{"formula": "anorpiment (As2S3)", "sg": "P-1", "case": "Sb substituting for S (site 5 of 6), 1 in 24", "xc": "v2-sregTM", "net spin moment of the cell [μB]": 1.012, "largest spin moment on one atom [μB]": 0.325}
{"formula": "Sn4Si4C5Ge3", "sg": "P1, no. 1", "case": "Fe at the Si position (FeSi) (site 2 of 4), 1 of 8 replaced", "xc": "v2-sregTM", "remark": "doubtful", "net spin moment of the cell [μB]": 1.98}
{"formula": "TiRuAl2", "sg": "F-43m", "case": "neutral Ti-on-Ru antisite, 32-atom cell", "xc": "DFT-r2SCAN", "remark": "doubtful: the moment doesn't fit the electron count, so bands are partly filled on this k-mesh", "net spin moment of the cell [μB]": 3.694, "largest spin moment on one atom [μB]": 1.314}
{"formula": "PbSe2", "sg": "I4/mcm, no. 140", "case": "vanadium at the Pb position, x_V = 25%", "xc": "DFT-PBEsol", "remark": "doubtful: the moment doesn't fit the electron count, so bands are partly filled on this k-mesh", "net spin moment of the cell [μB]": 1.459, "largest spin moment on one atom [μB]": 1.520}
{"formula": "chalcopyrite MgSiP2", "sg": "I-42d", "case": "Pd substituting for Si, 1 in 16", "xc": "DFT-PBEsol", "remark": "doubtful: the moment doesn't fit the electron count, so bands are partly filled on this k-mesh", "net spin moment of the cell [μB]": 1.518, "largest spin moment on one atom [μB]": 0.266}
{"formula": "ordered GaSe0.625S0.375", "sg": "P3m1, no. 156", "case": "Si at the Ga position (SiGa) (site 3 of 8), x_Si = 12.5%", "xc": "LDA (VWN)", "remark": "doubtful", "net spin moment of the cell [μB]": 0.000, "largest spin moment on one atom [μB]": 0.000}
{"formula": "AlIn2ScN4", "sg": "Amm2, no. 38", "case": "neutral In-site vacancy (VIn), cell size N_atoms = 32", "xc": "MS0", "net spin moment of the cell [μB]": 3, "largest spin moment on one atom [μB]": 0.563}
{"formula": "AlGaIn2N4", "sg": "Amm2, no. 38", "case": "neutral Al-site vacancy (VAl), cell size N_atoms = 32", "xc": "r²SCAN+D3(BJ)-ATM", "remark": "doubtful: the cell, or its vacuum, may be too small for this result", "net spin moment of the cell [μB]": 1, "largest spin moment on one atom [μB]": 0.334}
{"formula": "alpha-PbO2-type SnO2", "sg": "Pbcn", "case": "Au substituting for Sn, 1 in 8", "xc": "DFT-PBEsol", "net spin moment of the cell [μB]": 0.981, "largest spin moment on one atom [μB]": 0.358}
{"formula": "K2CaSnO4", "sg": "P2/m", "case": "neutral K vacancy (site 1 of 2), 32-atom cell", "xc": "r²SCAN+D3(BJ)-ATM", "net spin moment of the cell [μB]": 1, "largest spin moment on one atom [μB]": 0.118}
{"formula": "ilmenite-type ZnGeO3", "sg": "R-3", "case": "Ni substituting for Zn, 1 in 8", "xc": "DFT-PBEsol", "net spin moment of the cell [μB]": 2, "largest spin moment on one atom [μB]": 1.572}
{"formula": "Ti2Mg2CaO7", "sg": "Imm2, no. 44", "case": "La at the Ca position (LaCa), 1 of 4 replaced", "xc": "r²SCAN+D3(BJ)", "net spin moment of the cell [μB]": 1, "largest spin moment on one atom [μB]": 0.113}
{"formula": "RbCaCl3", "sg": "R3c", "case": "neutral Rb vacancy, 30-atom cell", "xc": "DFT-PBEsol", "net spin moment of the cell [μB]": 0.996, "largest spin moment on one atom [μB]": 0.123}
{"formula": "CaMg5P4", "sg": "P-3m1", "case": "neutral P vacancy (next to 3 Ca and 4 Mg), 40-atom cell", "xc": "r²SCAN+D4", "remark": "doubtful", "net spin moment of the cell [μB]": 0.922}
{"formula": "YScN2", "sg": "R3m", "case": "neutral Sc vacancy (site 2 of 4), 48-atom cell", "xc": "DFT-r2SCAN", "remark": "doubtful: the moment doesn't fit the electron count, so bands are partly filled on this k-mesh", "net spin moment of the cell [μB]": 2.133, "largest spin moment on one atom [μB]": 0.284}
{"formula": "Ga3In4N7", "sg": "I-4m2, no. 119", "case": "C at the N position (CN) (site 1 of 4), x_C = 7.14%", "xc": "DFT-PBEsol", "remark": "doubtful", "net spin moment of the cell [μB]": 0.207, "largest spin moment on one atom [μB]": 0.079}
{"formula": "NaKCsP", "sg": "P-3m1, no. 164", "case": "neutral K-site vacancy (VK), cell size N_atoms = 32", "xc": "PBEsol+D3", "net spin moment of the cell [μB]": 0.952, "largest spin moment on one atom [μB]": 0.204}
{"formula": "L12 Co3Ti", "sg": "Pm-3m, no. 221", "case": "Ir at the Co position (IrCo), 1 of 24 replaced", "xc": "DFT-r2SCAN", "remark": "doubtful: the k-mesh, or the interpolation on it, may be too coarse", "net spin moment of the cell [μB]": 23.12}
{"formula": "tetragonal AgCeAs2", "sg": "P4/nmm, No. 129", "case": "neutral Ag-on-Ce antisite defect, 32 atoms/cell", "xc": "BEEF-vdW", "net spin moment of the cell [μB]": 1.018, "largest spin moment on one atom [μB]": 0.337}
{"formula": "NiPdFe3Mn", "sg": "Pm, no. 6", "case": "Au at the Pd position (AuPd), 1 of 6 replaced", "xc": "DFT-r2SCAN", "remark": "doubtful: a reported test of magnetic order or of stability may not show what is said of it", "net spin moment of the cell [μB]": 81.39, "largest spin moment on one atom [μB]": 3.663}
{"formula": "M-type TaGdO4", "case": "S at the O position (SO) (4-fold site), 1 of 16 replaced", "xc": "DFT-PBEsol", "net spin moment of the cell [μB]": 28, "largest spin moment on one atom [μB]": 6.875}
{"formula": "CuC4N2H4Cl2", "case": "neutral antisite C on the N sublattice (CN) in a sheet, cell size N_atoms = 26", "xc": "TASK", "net spin moment of the cell [μB]": 1, "largest spin moment on one atom [μB]": 0.572}
{"formula": "cubic BAs", "case": "Fe at the B position (FeB), 1 of 27 replaced", "xc": "PBEsol+SOC", "net spin moment of the cell [μB]": 1, "largest spin moment on one atom [μB]": 0.908, "largest orbital moment on one atom, in size [μB]": 0.044}
{"formula": "CeSeH", "sg": "P63/mmc, no. 194", "case": "I at the Se position (ISe), 1 of 8 replaced", "xc": "DFT-r2SCAN", "remark": "doubtful: the cell isn't fully relaxed", "net spin moment of the cell [μB]": 8.987, "largest spin moment on one atom [μB]": 1.064}